First-principles data

At the B3LYP-D4/C-PCM with 12 explicit outer waters level, aqueous [Ce(C4H4O6)(OH)(H2O)6] (square antiprismatic, doublet, ligand bound by 1 carboxyl O, protonated at alcohol O ×2; ligand, in any protonation state: L-tartrate) shows a Ce–O(ligand carboxyl) bond distance (mean) of 2.498 angstrom, a mean Ce–OH bond distance of 2.352 angstrom, an average Ce–Ow bond distance of 2.607 angstrom, a hydrogen-bond number NHB (donor: solute, acceptor: outer waters) of 7 and a number of H-bonds accepted from outer-shell waters of 8.